First-principles data

HfNiSc, (001) slab, ~8 Å thick, indexed on the ordered crystal's axes by GGA-PBEsol (remark: doubtful: the average over energy may be far from the value at the Fermi level itself, and can even change the other way) → mean density of states in a window of roughly ±0.2 eV centred on E_F 1.158 states/eV per atom
tetragonal B₂Cr₅Ge (I4/mcm), neutral Ge-on-B antisite defect, 32 atoms per supercell by mBEEF → mean density of states in a window of roughly ±0.4 eV centred on E_F 0.907 states/eV per atom